First-principles data

Task: estimate the r²SCAN result for Au3 Ge4 La2 Pt1 (space group P-4m2, #115).
Answer: field gradient Vzz (Pt) -10.1 ×10²¹ V/m² and field gradient's asymmetry (Pt) 0.00

Q: What does r²SCAN give for In6 Sn1 Zn1 (space group C2/m, #12)?
A: The energy above hull is 92 meV/atom.